rev-vdW-DF2 predicts that the band of the Si-O stretch of OH bonded to Hf and Si (one mode per cell) at the reacting site after the step Hf-O-H* + TiCl4 → Hf-O-TiCl3* + HCl (earlier: HfCl4 binds at O-H and loses Cl as HCl, then H2O replaces the grafted group's Cl with OH, releasing HCl (three times)) on (101)-oriented alpha-cristobalite SiO2 with 4.9 Q3 Si-OH surface sites per nm² (1.6 nm² surface cell) (remark: the product may have lower forms) has a bond length averaged over the stretching bonds of 1.702 angstrom.